Calculated properties

Within r2SCAN, cleavage fracture on (100) planes in disilicon dinitride oxide (Si$_2$N$_2$O) in No. 36 (sinoite structure (c < b < a), cut through one atomic plane, its atoms split between the two halves, symmetric O termination) (remark: this cut was chosen for its relaxed work, and a flat one may break fewer bonds) is found to have a decohesion energy without relaxation at a separation of 0.15 Å beyond the equilibrium interplanar spacing of 0.325 J m-2, a decohesion energy without relaxation at a separation of 0.3 Å beyond the equilibrium interplanar spacing of 1.023 J m-2, a decohesion energy without relaxation at a separation of 0.45 Å beyond the equilibrium interplanar spacing of 1.836 J m-2, a decohesion energy without relaxation at a separation of 0.6 Å beyond the equilibrium interplanar spacing of 2.638 J m-2, a decohesion energy without relaxation at a separation of 0.8 Å beyond the equilibrium interplanar spacing of 3.601 J m-2 and a decohesion energy without relaxation at a separation of 1.05 Å beyond the equilibrium interplanar spacing of 4.579 J m-2.